Simulation summary

compound  space group  functional  formation energy [eV per atom]
monoclinic TiSn$_{2}$PtSe$_{8}$  No. 12  DFT-r2SCAN  -0.61